Crystal, Space group, Case, Method, Remark, Result
ordered In0.25Ga0.375Al0.375P, "Pm, no. 6", "silicon incorporated on the aluminum sublattice (site 2 of 3), site fraction 1/6", PBEsol, -, substitution energy E_sub 1.6 eV
La3GaSi, "P21/m, no. 11", "(010) face, 9.7 Å thick film", HSE06, -, computed bandgap 0.0 eV
Pb2AsI, "R3m, no. 160", "neutral iodine-site vacancy, simulation box of 28 atoms", r2SCAN+SOC, -, D(E) averaged from about 0.4 eV below to about 0.4 eV above E_F 0.211 states/eV per atom
BaCdOSe, "P63mc, no. 186", "indium incorporated on the cadmium sublattice, site fraction 1/8", SevenNet-l3i5+D3(BJ) (machine-learned potential), -, substitution energy E_sub -0.1 eV
G-phase Ti6Co7Al16, -, "zinc incorporated on the cobalt sublattice (site 1 of 2), site fraction 1/7", PBEsol, -, substitution energy E_sub 1.5 eV
Zn2InPN4, Pmn21, "Cd substituting for In, 1 in 4", r²SCAN, -, substitution energy E_sub 1.9 eV
Ag4Al7, P1, "Mg substituting for Ag (site 2 of 4), 1 in 12", r²SCAN, -, D(E) averaged from about 0.4 eV below to about 0.4 eV above E_F 0.290 states/eV per atom
Hf3Ni2Si4, C2/m, "Al substituting for Si (3-fold site), 1 in 12", optB88-vdW, doubtful: it includes the strain energy of another functional's geometry, substitution energy E_sub 0.3 eV
Co3Pt5, "P4/mmm, no. 123", "(110) face, 5.7 Å thick film", r²SCAN, -, magnetic moment 1.1 μB/atom
Au7In6Sb2, P-3m1, "(0001) surface, 18.7 Å film", PBEsol, -, surface energy σ 0.4 J m-2
CdHg2S2Se, "Cmc21, no. 36", -, r2SCAN+SOC, doubtful: the gap is so narrow that the bands may be inverted, average electron effective mass 0.03 mₑ
Ga7PAs6, "Cm, no. 8", "neutral arsenic-site vacancy (site 2 of 6), simulation box of 28 atoms", HSE06, -, computed maximum gap around the Fermi energy 0.252 eV; computed energy of the lowest unoccupied state relative to the highest occupied state 0.000 eV
dititanium nitride, "P-31m, no. 162", -, MACE-MPA-0 (machine-learned potential), without LO-TO splitting, highest-frequency Γ mode without LO–TO splitting 549 cm⁻¹
BaSn2O3, Pnna, "neutral Sn interstitial, 24-atom cell, from the pure elements", HSE06, doubtful: it includes the strain energy of another functional's geometry, energy of formation 3.2 eV
Sc2Ge2Te5, "R3m, no. 160", "selenium incorporated on the tellurium sublattice (site 4 of 5), site fraction 1/20", r2SCAN+rVV10, -, D(E) averaged from about 0.4 eV below to about 0.4 eV above E_F 0.185 states/eV per atom
Nb7Ir6, R-3m, "(10-11) surface, 4.5 Å film", r²SCAN, -, mean distance to the closest neighbouring atom 2.576 Å; z_max − z_min of the slab's atomic positions 3.695 Å; separation of the closest pair of atoms 2.535 Å